DFT results

Hf3VS8 (#164), (0001) plane strained biaxially by +1%
functional: LDA+U
net spin moment: 0.10 μB per atom